Calculations on a Zr atom (in C6H18N3O3Zr; bonded to 3 N, and to 2 O of the surface) of the adsorbed product of the step O-Zr(NMe2)3* + O3 → O-Zr(NMe2)2(NMeCH2-OOOH)* (earlier: Zr(NMe2)4 binds at O-H and loses NMe2 as HNMe2) on (101) face of alpha-cristobalite SiO2 carrying 4.9 hydroxyls per square nanometre as single silanols (surface coverage 0.61 nm⁻²) with r2SCAN+rVV10 (remark: the product may have lower forms) yield a shortest Zr–N bond length of 2.04 Å, a longest Zr–N bond length of 2.13 Å, a smallest r(Zr–O) to a substrate atom of 2.00 Å, a maximum Zr–O bond distance to the substrate of 2.47 Å and a perpendicular height above the outermost heavy atom of the adsorbate-free substrate of 1.3 Å.